Computed values

- WTiO₄ (space group Cmmm, orthorhombic), +1.5% shear strain between [010] and [100]: PET-OMat-S (machine-learned potential) (remark: doubtful: it relaxed to a cell whose proportions differ from the given one's by over 8%) strain energy per atom 0.313 meV per atom, shear stress 0.590 GPa
- Pb₂SnSeTe₂ (space group Cm, monoclinic), -1.5% biaxial strain in the (100) plane: DFT (PBEsol) strain energy per atom 2.709 meV per atom, average in-plane stress (σxx + σyy)/2 (tensile > 0) -0.892 GPa
- W₂MoSi₆ (space group C222, orthorhombic), -1.2% biaxial strain in the (010) plane: DFT-LDA strain energy per atom 6.601 meV per atom, average in-plane stress (σxx + σyy)/2 (tensile > 0) -6.735 GPa
- InSc3O6 (space group R3), -1% biaxial strain in the (0001) plane: DFT (PBE) strain energy per atom 2.769 meV per atom, average in-plane stress (σxx + σyy)/2 (tensile > 0) -3.400 GPa
- ordered Al₀.₅In₁.₅O₃ (space group R3, rhombohedral), -0.8% biaxial strain in the (0001) plane: PET-OMat-S (machine-learned potential) strain energy per atom 1.757 meV per atom, average in-plane stress (σxx + σyy)/2 (tensile > 0) -2.902 GPa
- ScGa3O6 (space group Cm), +3% biaxial strain in the (001) plane, other dimensions held: PET-OMat-S+D3(BJ) (machine-learned potential) strain energy per atom 21.75 meV per atom, average in-plane stress (σxx + σyy)/2 (tensile > 0) 9.632 GPa
- ordered Zr₀.₅Ti₀.₅N (space group P6̄m2, hexagonal), +1.5% biaxial strain in the (0001) plane, other dimensions held: PET-OMAD-S (machine-learned potential) strain energy per atom 8.438 meV per atom, average in-plane stress (σxx + σyy)/2 (tensile > 0) 8.318 GPa
- elemental silicon-III, -1% biaxial strain in the (001) plane: PET-OMAD-S (machine-learned potential) strain energy per atom 1.794 meV per atom, average in-plane stress (σxx + σyy)/2 (tensile > 0) -1.641 GPa
- orthorhombic dibarium silicate, -0.75% biaxial strain in the (010) plane: PET-OMAD-S (machine-learned potential) strain energy per atom 0.810 meV per atom, average in-plane stress (σxx + σyy)/2 (tensile > 0) -1.124 GPa
- HfZrTi₂O₈ (space group P4̄m2, tetragonal), -2.4% biaxial strain in the (110) plane, other dimensions held: DFT (PBEsol) strain energy per atom 19.70 meV per atom, average in-plane stress (σxx + σyy)/2 (tensile > 0) -10.39 GPa
- strontium titanium oxide (space group P4mm, tetragonal), +0.8% biaxial strain in the (001) plane: MACE-MPA-0 (machine-learned potential) strain energy per atom 1.517 meV per atom, average in-plane stress (σxx + σyy)/2 (tensile > 0) 2.503 GPa
- InGaPSb (space group P3m1, trigonal), -2.4% biaxial strain in the (0001) plane: DFT (PBEsol) strain energy per atom 13.62 meV per atom, average in-plane stress (σxx + σyy)/2 (tensile > 0) -3.446 GPa
- Pb4SnS4Te (space group R3m), +3% uniaxial strain along [010]: PET-OMat-S (machine-learned potential) strain energy per atom 3.494 meV per atom, longitudinal stress in uniaxial tension (+) or compression (−) 1.343 GPa
- Pb4SnS2Te3 (space group C2/m), -0.5% biaxial strain in the (001) plane: DFT-LDA strain energy per atom 0.484 meV per atom, average in-plane stress (σxx + σyy)/2 (tensile > 0) -0.556 GPa
- SnGe6Si3 (space group Cm), +2.4% uniaxial strain along [100]: DFT (PBEsol) strain energy per atom 5.469 meV per atom, longitudinal stress in uniaxial tension (+) or compression (−) 3.147 GPa
- alpha-caesium chloride, +0.75% biaxial strain in the (001) plane: AM05 strain energy per atom 0.522 meV per atom, average in-plane stress (σxx + σyy)/2 (tensile > 0) 0.312 GPa